Calculated properties

Within r2SCAN meta-GGA, Sr2SnTe5 (Cm) is found to have a mean NN distance of 3.019 Å, a cell length a of 8.500 Å, a lattice parameter c of 7.167 Å and a lattice parameter β (conventional cell) of 124.6 degrees.
Within r2SCAN meta-GGA, LaCu2BiO2Se2 (Cmm2) (on the lattice of LaCu2BiO2Te2) is found to have a mean NN distance of 2.454 Å and a mean bond length between the Se site and its 4 nearest neighbours of 2.571 Å.
monoclinic Hg$_3$Se$_5$TeZn$_3$ (#12) (lattice parameters set to Zn$_3$Sn$_3$Se$_5$Te values) was studied in r2SCAN meta-GGA, where its mean NN distance equals 2.618 Å and its mean bond length between the Hg site and its 6 nearest neighbours equals 2.899 Å.
trigonal ordered TiS$_{1.25}$Te$_{0.75}$ (#156) (lattice parameters set to Sn$_4$S$_5$Te$_3$ values) was studied in r2SCAN+D3(BJ), where its mean NN distance equals 2.603 Å and its mean bond length between the Ti site and its 6 nearest neighbours equals 2.621 Å.